Simulation summary

Formula & Symmetry & Case & Theory & Remark & Result \\
\hline
Al3Hf & I4/mmm, No. 139 & free-standing [110] NW (diameter 0.97 nm), D0_22, 24-atom repeat unit (Al18Hf6) & RPBE on rescaled r2SCAN geometries & not checked against measurements & energy ΔE above the bulk crystalline phase (T = 0 K) 0.702 eV/atom; energy relative to bulk, normalised to the nominal surface area (T = 0 K) 1.56 J/m^2 \\
AuAl2 & Fm-3m & free-standing 0.47 nm diameter [110] nanowire, 4 atoms per repeat, as Al3Au & PBEsol on rescaled r2SCAN geometries & not checked against measurements; partly reconstructed from the ideal cut & energy ΔE above the bulk crystal at T = 0 K with Al metal as the reservoir for atoms in excess of stoichiometry 1.326 eV/atom; 0 K surface excess energy per nominal area with a metallic Al reservoir for off-stoichiometric atoms 1.37 J/m^2 \\
HfSi2 & Cmcm & free-standing 0.47 nm diameter [100] nanowire, 4 atoms per repeat, as HfSi3 & r²SCAN & not checked against measurements; magnetic here, unlike the bulk, perhaps spuriously & formation energy per atom relative to the bulk compound at 0 K (chemical potential of excess atoms taken from silicon in the diamond structure) 1.857 eV/atom; E_excess/A_nominal at 0 K (surplus atoms vs. diamond Si) 2.18 J/m^2 \\
TaC & Fm-3m & free-standing 0.61 nm diameter [111] nanowire, 20 atoms per repeat, as Ta10C10 & RPBE on rescaled r2SCAN geometries & not checked against measurements & energy ΔE above the bulk crystalline phase (T = 0 K) 1.488 eV/atom; energy relative to bulk, normalised to the nominal surface area (T = 0 K) 3.20 J/m^2 \\
NbSi2 & P6222 & free-standing 2.2 nm thick (0001) film, 10 atomic layers & r²SCAN & not checked against measurements & energy ΔE above the bulk crystalline phase (T = 0 K) 0.198 eV/atom; energy relative to bulk, normalised to the nominal surface area (T = 0 K) 2.38 J/m^2 \\